First-principles data

[r2SCAN+rVV10] SnIBr in P3m1: Vzz at the Sn nucleus = 0.94 ×10²¹ V/m², EFG asymmetry (Sn) = 0.00, Vzz at the I nucleus = 3.97 ×10²¹ V/m², EFG asymmetry (I) = 0.00, magnitude of the I quadrupole coupling constant = 66.0 MHz, highest NQR transition frequency for I = 19.8 MHz
[r2SCAN] Mg3ZnGa2 in Cmmm: Vzz at the Zn nucleus = -0.66 ×10²¹ V/m², EFG asymmetry (Zn) = 0.36, magnitude of the Zn quadrupole coupling constant = 1.94 MHz, highest NQR transition frequency for Zn = 0.569 MHz, Vzz at the Ga nucleus = -3.02 ×10²¹ V/m², EFG asymmetry (Ga) = 0.09
[r2SCAN] ZrCoCu in Cmcm: Vzz at the Zr nucleus = 3.79 ×10²¹ V/m², EFG asymmetry (Zr) = 0.31, magnitude of the Zr quadrupole coupling constant = 16.1 MHz, highest NQR transition frequency for Zr = 4.74 MHz, Vzz at the Co nucleus = -1.62 ×10²¹ V/m², EFG asymmetry (Co) = 0.50
[r2SCAN+rVV10] TlCaGeBr5 in C2/c: Vzz at the Tl nucleus = 8.73 ×10²¹ V/m², EFG asymmetry (Tl) = 0.02, Vzz at the Ca nucleus = 1.86 ×10²¹ V/m², EFG asymmetry (Ca) = 0.45, magnitude of the Ca quadrupole coupling constant = 1.83 MHz, highest NQR transition frequency for Ca = 0.384 MHz
[r2SCAN] PbZn2(BO3)2 in Pccn: Vzz at the Pb nucleus = -26.2 ×10²¹ V/m², EFG asymmetry (Pb) = 0.65, Vzz at the Zn nucleus = -1.89 ×10²¹ V/m², EFG asymmetry (Zn) = 0.94, magnitude of the Zn quadrupole coupling constant = 5.58 MHz, highest NQR transition frequency for Zn = 1.49 MHz
[r2SCAN] BaHfRuO6 in P312: Vzz at the O nucleus = 6.73 ×10²¹ V/m², EFG asymmetry (O) = 0.52, magnitude of the O quadrupole coupling constant = 4.17 MHz, highest NQR transition frequency for O = 1.19 MHz
[r2SCAN] Y2Cu3Zn4Al in P-4m2: Vzz at the Y nucleus = 4.44 ×10²¹ V/m², EFG asymmetry (Y) = 0.03, Vzz at the Al nucleus = -1.13 ×10²¹ V/m², EFG asymmetry (Al) = 0.00, magnitude of the Al quadrupole coupling constant = 4.00 MHz, highest NQR transition frequency for Al = 1.20 MHz
[r2SCAN] PbZr2O2 in I4/mmm: Vzz at the O nucleus = 1.73 ×10²¹ V/m², EFG asymmetry (O) = 0.00, magnitude of the O quadrupole coupling constant = 1.07 MHz, highest NQR transition frequency for O = 0.322 MHz
[r2SCAN] ScZr2Ru in P4mm: Vzz at the Sc nucleus = 0.24 ×10²¹ V/m², EFG asymmetry (Sc) = 0.00, magnitude of the Sc quadrupole coupling constant = 1.29 MHz, highest NQR transition frequency for Sc = 0.276 MHz, Vzz at the Ru nucleus = 2.64 ×10²¹ V/m², EFG asymmetry (Ru) = 0.00
[r2SCAN] Pr5Co2B6 in R-3m: Vzz at the Co nucleus = -1.13 ×10²¹ V/m², EFG asymmetry (Co) = 0.00, magnitude of the Co quadrupole coupling constant = 11.4 MHz, highest NQR transition frequency for Co = 2.45 MHz, Vzz at the B nucleus = 0.55 ×10²¹ V/m², EFG asymmetry (B) = 0.01
[r2SCAN] La4CoGe2 in P2_1/m: Vzz at the Co nucleus = -9.44 ×10²¹ V/m², EFG asymmetry (Co) = 0.24, magnitude of the Co quadrupole coupling constant = 95.9 MHz, highest NQR transition frequency for Co = 20.4 MHz
[r2SCAN+rVV10] CoHfTe2 in Cmce: Vzz at the Co nucleus = 6.20 ×10²¹ V/m², EFG asymmetry (Co) = 0.61, magnitude of the Co quadrupole coupling constant = 62.9 MHz, highest NQR transition frequency for Co = 13.0 MHz, Vzz at the Hf nucleus = 24.0 ×10²¹ V/m², EFG asymmetry (Hf) = 0.25
[r2SCAN] HfTa3V8 in P3m1: Vzz at the Hf nucleus = 3.65 ×10²¹ V/m², EFG asymmetry (Hf) = 0.00, magnitude of the Hf quadrupole coupling constant = 297 MHz, highest NQR transition frequency for Hf = 63.7 MHz
[r2SCAN+rVV10] Cs3AgSe2 in R-3c: Vzz at the Se nucleus = 16.3 ×10²¹ V/m², EFG asymmetry (Se) = 0.00
[r2SCAN] Ti3SnH in Pm-3m: Vzz at the Ti nucleus = -3.79 ×10²¹ V/m², EFG asymmetry (Ti) = 0.05, magnitude of the Ti quadrupole coupling constant = 22.7 MHz, highest NQR transition frequency for Ti = 4.85 MHz, Vzz at the Sn nucleus = 0.78 ×10²¹ V/m², EFG asymmetry (Sn) = 0.00
[r2SCAN] Eu2InSbO7 in Imma: Vzz at the In nucleus = 10.4 ×10²¹ V/m², EFG asymmetry (In) = 0.62, magnitude of the In quadrupole coupling constant = 194 MHz, highest NQR transition frequency for In = 31.3 MHz, Vzz at the Sb nucleus = 11.7 ×10²¹ V/m², EFG asymmetry (Sb) = 0.37